First-principles data

SnZnO$_2$ (space group Pm), pressurized to 16 GPa by revPBE+D3(BJ) -> computed band gap 0.0 eV
MgW (space group Cmmm), -3% biaxial (010) strain at constant perpendicular cell length by DFT-PBEsol -> computed band gap 0.0 eV
NbW$_2$MoSe$_8$ (space group Pmm2), +2% uniaxial deformation along [001] by DFT-PBE -> computed band gap 0.0 eV
YFeCu (space group Imma), +1% isotropic strain within the (001) plane by DFT-PBE -> computed band gap 0.0 eV
AgRu (space group Ama2) by PW91 -> computed band gap 0.0 eV
La$_2$Ag$_3$Cu$_3$Al$_4$ (space group Amm2), +0.8% uniaxial deformation along [010] by DFT-r2SCAN -> computed band gap 0.0 eV
zincblende gallium(III) nitride by DFT (LDA) -> computed band gap 1.6 eV [experiment: band gap 3.3 eV (zincblende, 0 K)]
ordered ZnS$_{0.5}$Se$_{0.5}$ (space group P3m1), -1% isotropic strain within the (0001) plane by DFT-PBE -> computed band gap 1.4 eV